NiPtSi₂(100) surface (space group Pmn2₁), 7.0 Å film / DFT (r2SCAN) / DOS within ~0.2 eV of E_F: 0.404 states/eV per atom
Co, slab model of the (001) surface, about 9 Å thick / RPBE / E_vac − E_F: 4.48 eV
Sn₂Si₃C₄Ge(112̄0) surface (space group P3m1), 5.2 Å film / DFT (PBE) / mean NN distance: 1.956 Å / geometric slab thickness excluding atomic radii: 4.875 Å / smallest interatomic separation: 1.564 Å
Sn₂Si₅Ge₇ (space group Imm2), neutral hydrogen interstitial defect, 28-atom cell, from the pure elements / DFT (PBEsol) / E_form: 1.08 eV